DFT (r2SCAN) predicts that orthorhombic BPt<sub>3</sub>Sc (Cmm2, No. 35) has a magnetic moment per atom of 0.0 μ_B/atom.
DFT (r2SCAN) predicts that a (0001)-oriented hexagonal CHf<sub>4</sub>S surface (P6<sub>3</sub>/mmc, No. 194) has an E<sub>vac</sub> − E<sub>F</sub> of 5.0 eV.